| formula | system | method | remark | piezoelectric coupling coefficient kt^2 [%] |
|---|---|---|---|---|
| Mg and Hf co-doped wurtzite GaN (16.7% and 16.7% of cation sites, respectively) | film orientation (0001), 0% biaxial strain, Ga32Mg8Hf8N48 simulation cell, one quasi-random structure | GGA-PBEsol | not checked against measurements | 8.5 |
| Ca and Ti co-doped wurtzite Al0.67Sc0.33N (8.33% and 8.33% of cation sites, respectively) | zero stress, one Al24Sc16Ti4Ca4N48 special quasirandom structure (SQS) | r²SCAN | the same calculation in r2SCAN+rVV10 missed its lab check; functionals disagree widely | 25.7 |
| hexagonal wurtzite ZnO having Na on 8.33% of its cation sites and compensating vacancies on 4.17% of its O sites | zero stress, one Zn44Na4O46 special quasirandom structure (SQS) | LDA | not checked against measurements | 8.0 |